DFT results

Formula	Case	Method	Remark	Result
one Al atom on free-standing monolayer h-BN with a single B vacancy whose 3 rim atoms are replaced by O	-	HSE06+rVV10 on r2SCAN+rVV10 geometries	not checked against measurements	cross-layer diffusion barrier starting at the landing site 1.46 eV
reaction MnO(OH)(g) + e⁻ → Mn(OH)⁺(g) + O(g) + 2e⁻	-	ωB97M-V//ωB97X-D3(BJ)	not checked against measurements; spin-contaminated	thermochemical threshold E_th(0 K) 11.51 eV
GaF₃(011̄2) + 1 GaF₃ unit	reaction Ga* + 3 F* + 3 Hacac(g) → Ga(acac)3(g) + 3 HF(g) at the added Ga atom (originally bonded to 6 F), 2.01 nm² slab cell	HSE06-D3(BJ)//r2SCAN+rVV10	r2SCAN+rVV10 missed its lab check on which materials etch	energy of the overall reaction per atom removed 1.33 eV
Si dangling-bond defect of the Si_2O≡Si type near the interface of SiO₂ on Si(001)	1.2 Å into the Si from interface 1, total charge 0, reaction: Si-H + HF → Si-F + H2	RPBE + transition-state theory with a kT/h prefactor	one path at one site in one model; the reactants have a lower arrangement; not checked against measurements	order of magnitude, log10(k/s⁻¹), of the forward rate with zero-point vibrational energy correction at 125 °C 3.6; order of magnitude, log10(k/s⁻¹), of the forward rate with zero-point vibrational energy correction at 400 °C 7.7
SiCl₄ adsorbed on the clean InP(110) surface	coverage 0.68 per nm², reacted: split into SiCl3 (on P) and Cl (on In), 1 Si-Cl bond opened	rev-vdW-DF2//r2SCAN+rVV10	the same calculation in r2SCAN+rVV10 missed its lab check; other products may be lower	reactive chemisorption energy, gas-phase reference (negative = exothermic) -1.33 eV
gaseous MoO2EtCl	name: chloro(ethyl)dioxomolybdenum	ωB97M-V without VV10//ωB97X-D3(BJ)	-	net dipole moment 2.96 D
gas-phase dissociation Mo(MeCp)(NO) → Mo(NO) + MeCp	-	B2GP-PLYP-D3(BJ)//ωB97X-D3(BJ)	not checked against measurements; a ground state's spin is unsure; spin-contaminated	BDE(0 K) 3.80 eV
aqueous Si-O scission with OH⁻ as the etching species (Si(OH)₃-OSiF₃ cluster for SiO₂)	1 M etchant, 3 more waters treated explicitly, associative channel	ωB97M-V/C-PCM//B3LYP-D4	this method missed its lab check	Gibbs free energy barrier at 25 °C (largest rise from the reactants or any preceding minimum) 46.6 kJ/mol; log10 of the Eyring rate constant per bond (s⁻¹) at 25 °C and 1 M etchant 4.6
InGaZnO₄ in a low-density amorphous state at 5.24 g/cm³	O atom (bonded to 1 In and 2 Zn; to 2 In and 1 Zn without the defect; 2.63 Å from the defect) at an O vacancy holding one H (charge +1; as H on metal; the missing O was bonded to 1 In, 1 Ga and 1 Zn; nearest metals In at 2.1 Å, Zn at 2.4 Å, Ga at 3.3 Å, In at 3.5 Å and Zn at 3.7 Å)	r2SCAN	not checked against measurements; a learned potential made the glass; includes a lasting rearrangement of the glass; without the cell's charged background, about 0.2 eV higher per unit of positive charge; with the core hole its sign may differ	O 1s BE shift (initial state only) vs. mean O BE of the defect-free film -0.05 eV; defect-induced initial-state shift in the O 1s binding energy of the same atom -0.33 eV
polar Pca2₁ ZrO₂ containing Lu on 18.8% of cation sites together with compensating O-site vacancies on 4.69% of O sites	no applied stress, one SQS realization with cell contents Zr₂₆Lu₆O₆₁	r2SCAN	not checked against measurements; the polar phase is strongly distorted	unit-cell parameter a 5.244 Å; b 5.128 Å; lattice parameter c 5.146 Å
reaction of InCl₃ with SiH₄ to form In(SiH₃)Cl₂ and HCl in the gas phase	-	CCSD(T)//ωB97X-D3(BJ)	not checked against measurements	molar reaction enthalpy Δ_rH at T = 298 K 55.5 kJ/mol
monoclinic P21/c phase of ZrO₂ with 6.25 cat.% La, a compensating O-vacancy site fraction of 1.56% and an uncompensated one of 3.12%	no applied stress, one SQS realization with cell contents Zr₃₀La₂O₆₁	HSE06	not checked against measurements	shortest lattice parameter of the pseudocubic cell 5.161 Å; middle pseudocubic lattice parameter 5.235 Å; long-axis lattice parameter of the pseudocubic cell 5.326 Å
a-SiO₂ (4.1 OH/nm²)	tricarbonyl(trimethylenemethane)ruthenium adsorbed on a full inhibitor layer of 1,2,4-triazole (bound by triazole + OH* → C2H2N3* + H2O; 3.4 per nm²), less one molecule per cell,, in-plane cell area 1.45 nm²	r2SCAN+rVV10	one patch of a glass that a learned potential made; the slab has a lower form	nearest-neighbor distance from the molecule's C to inhibitor H 2.51 Å; height of the precursor Ru atom above the topmost heavy atom of the undisturbed layer 0.8 Å; net QTAIM (Bader) charge of the adsorbed species 0.00 e
Rh(111) under a methylated silica monolayer that faces it with 4 methyl groups per Si8O12 cell	mimicking a low-k dielectric surface	r2SCAN+rVV10	an idealized interface	minimum Rh-C distance 3.08 Å; minimum Rh-H distance 2.49 Å; minimum Rh-O distance 4.88 Å; minimum Rh-Si distance 4.81 Å; work function including the monolayer's own dipole 4.34 eV; Bader charge of the monolayer per cell -0.05 e
bare W(110)	reaction C6H9* + H2 → hexyne + H* at a full inhibitor layer of 3-hexyne (bound by hexyne → C6H9* + ½ H2; 3.4 per nm²), 1.48 nm² cell, gas at 10 Pa	transition-state theory on rev-vdW-DF2//r2SCAN+rVV10	r2SCAN+rVV10 missed its lab check on layers' densities and losses; a barrierless path may exist; a higher saddle may lie on the way; the loss may only thin the layer; the saddle may be that of another motion	log10 of the net turnover frequency in s⁻¹ at 150 °C, neglecting competing reactions -26.2; log10 of the net turnover frequency in s⁻¹ at 250 °C, neglecting competing reactions -17.4; log10 of the net turnover frequency in s⁻¹ at 350 °C, neglecting competing reactions -12.6; log10 of the net turnover frequency in s⁻¹ at 450 °C, neglecting competing reactions -9.6
amorphous GaZnO_x (Ga/Zn = 1/1)	Ga atom (bonded to 4 O at 1.83 to 1.95 Å), melt-quench model no. 1, without defects	r2SCAN with semicore states	such values missed their lab check; a learned potential made the glass	quadrupole interaction constant C_Q of the ⁷¹Ga nucleus -20.1 MHz